Formula, Symmetry, System, Functional, Result
tetragonal Ir2PtNi, I-4m2, "biaxial ε∥ = +1.5%, (001) plane", HSE06 hybrid DFT, wavenumber of the lowest-lying optical phonon at the Brillouin zone centre (negative if imaginary) 139.2 cm^-1
tetragonal ScZr4Cu, P4/mmm, -, PET-MAD-S 1.6 (machine-learned potential), formation energy from the elements -0.03 eV atom⁻¹